First-principles data

| formula | method | normal traction–separation stiffness [GPa/nm] | shear stiffness Ks [GPa/nm] | interlayer gap between outermost atomic planes [angstrom] |
|---|---|---|---|---|
| bilayer ZrTe2 | r2SCAN+rVV10 | 57.5 | 21.6 | 3.21 |